{"formula": "LuNbO4", "sg": "C2/m", "xc": "r²SCAN+D3(BJ)", "remark": "doubtful: it includes the strain energy of another functional's geometry", "formation energy [eV/atom]": -3.35}
{"formula": "Ag1 Au1 Cd1 S4 Si1", "sg": "I-4, No. 82", "xc": "LDA", "remark": "doubtful: it includes the strain energy of another functional's geometry", "formation energy [eV/atom]": -0.42}
{"formula": "C2 Nb3", "sg": "R3m, No. 160", "xc": "PET-OMAD-S (machine-learned potential)", "formation energy [eV/atom]": -0.55}
{"formula": "Ca1 Ga1 Ni2", "sg": "P6₃/mmc, No. 194", "xc": "PBEsol", "formation energy [eV/atom]": -0.38}
{"formula": "N1 Sc3", "sg": "P6₃/mcm, No. 193", "xc": "PBEsol", "formation energy [eV/atom]": -0.93}
{"formula": "Ca1 O4 Rb2 Th1", "sg": "P2/m, No. 10", "xc": "optB88-vdW", "formation energy [eV/atom]": -2.97}
{"formula": "Al2 Mo1", "sg": "Cmcm, No. 63", "xc": "r²SCAN", "formation energy [eV/atom]": -0.33}
{"formula": "Cd1 Cs1 Cu1 S2", "sg": "Cmme, No. 67", "xc": "TPSS", "remark": "doubtful: it includes the strain energy of another functional's geometry", "formation energy [eV/atom]": -0.69}
{"formula": "C1 Ga1 Ta2", "sg": "R-3m, No. 166", "xc": "LAK", "formation energy [eV/atom]": -0.44}
{"formula": "S5 Se1 Zn6", "sg": "C2/m, No. 12", "xc": "PBEsol", "formation energy [eV/atom]": -0.53}
{"formula": "Ba3 Pb16 Sr5", "sg": "Pm, No. 6", "xc": "PET-MAD-S 1.6 (machine-learned potential)", "formation energy [eV/atom]": -0.54}
{"formula": "Co4 Rh1 Ta1", "sg": "F-43m, No. 216", "xc": "OFR2", "remark": "doubtful: it includes the strain energy of another functional's geometry", "formation energy [eV/atom]": -0.18}
{"formula": "Hf1 Mo1 Ni6", "sg": "P-6m2, No. 187", "xc": "PBEsol", "formation energy [eV/atom]": -0.29}
{"formula": "V2IrRh5", "sg": "I4/mmm", "xc": "LDA", "remark": "doubtful: it includes the strain energy of another functional's geometry", "formation energy [eV/atom]": -0.41}
{"formula": "Al1 Sb1 Se1 Si1", "sg": "P3m1, No. 156", "xc": "SCAN+rVV10", "formation energy [eV/atom]": -0.31}
{"formula": "Au3 Ge1 Sr2", "sg": "R-3m, No. 166", "xc": "SCAN+rVV10", "formation energy [eV/atom]": -0.69}
{"formula": "Ag2 S2 Se2 Si1 Zn1", "sg": "C2, No. 5", "xc": "optB86b-vdW", "formation energy [eV/atom]": -0.45}
{"formula": "Au3 Na1 S4 Ti1", "sg": "P-43m, No. 215", "xc": "LDA", "remark": "doubtful: it includes the strain energy of another functional's geometry", "formation energy [eV/atom]": -0.65}
{"formula": "As1 La1 O4", "sg": "I4₁/amd, No. 141", "xc": "PBEsol", "formation energy [eV/atom]": -2.43, "measured": "As1 La1 O4 (P21/c): formation enthalpy = -1556.9 kJ/mol (298 K)"}
{"formula": "Ni3 Rh1 Zn4", "sg": "P4/mmm, No. 123", "xc": "HSE06", "formation energy [eV/atom]": -0.36}
{"formula": "Cd2 Te5 Zn3", "sg": "I-4m2, No. 119", "xc": "AM05", "formation energy [eV/atom]": -0.28}
{"formula": "Ga2 N1 Sc4", "sg": "I4/mmm, No. 139", "xc": "LDA", "formation energy [eV/atom]": -1.09}
{"formula": "Bi2 S1 Sc3", "sg": "Immm, No. 71", "xc": "r²SCAN", "formation energy [eV/atom]": -1.19}
{"formula": "Cd6 S5 Te1", "sg": "Cm, No. 8", "xc": "LDA", "remark": "doubtful: it includes the strain energy of another functional's geometry", "formation energy [eV/atom]": -0.46}